Al₃Sc (space group Pm3̄m), randomly placed Nb atoms on Sc sites, 12% of Sc sites, equivalent to 2.9 per 100 total lattice sites | DFT (PBEsol) | atomic RMSD from ideal lattice sites: 0.02 angstrom | largest principal lattice strain in any cell vs. the perfect crystal at the same volume (±2 points): 0.1 %
NiSi (space group Pnma), randomly placed Zr atoms on Si sites, 12% of Si sites, equivalent to 6.2 per 100 total lattice sites | DFT (PBEsol) (remark: many defects may have changed form on relaxing; a cell changed shape, which a film might not allow) | atomic RMSD from ideal lattice sites: 0.31 angstrom | largest principal lattice strain in any cell vs. the perfect crystal at the same volume (±2 points): 3.6 %
Ta (space group Im3̄m), randomly placed Rh atoms on Ta sites, 12.0 for every 100 atomic sites of the perfect crystal | DFT (PBEsol) | atomic RMSD from ideal lattice sites: 0.05 angstrom | largest principal lattice strain in any cell vs. the perfect crystal at the same volume (±2 points): 0.2 %